Crystal; Symmetry; Theory; Result
SrMgSi; #62; r2SCAN meta-GGA; average electron effective mass 0.33 m0
ZrCu2Zn; #225; PBEsol with the coupling to phonons; γ 4.07 mJ/(mol K²)
LiCuMgS2; #156; r2SCAN meta-GGA; static ε_r 14
Zr2InC MAX phase; -; phonons alone in r2SCAN, at 300 K; electron mean free path λ at 300 K (r2SCAN) 14.3 nm
Zn(BH4)2; #98; the Bethe-Salpeter equation (on r2SCAN's bands, from G0W0's gap); calculated lowest dipole-allowed excitonic transition energy (using the G_0W_0 gap) 7.04 eV
rhombohedral CsGeBr3; R3m; r2SCAN+rVV10; "mass per unit volume 4.24 g/cc; E_compound − E_competing phases -28 meV per atom; cohesive energy (E_coh) 3.10 eV per atom"
Tl3InMo2O8; #5; HSE06 hybrid DFT; calculated band gap 3.1 eV
KCuZnTe2; #8; r2SCAN+rVV10; heat of formation -0.6 eV per atom
HfZrO2Se2; #160; r2SCAN meta-GGA; net magnetic moment μ 0.0 μ_B/atom
Li2IrTlH6; #162; r2SCAN+rVV10; V/N 13 A^3/atom
Ba2Rh3PdH; R3m; r2SCAN meta-GGA; net magnetic moment μ 0.0 μ_B/atom
LaTaSiO6; P312; r2SCAN meta-GGA; static ε_r 21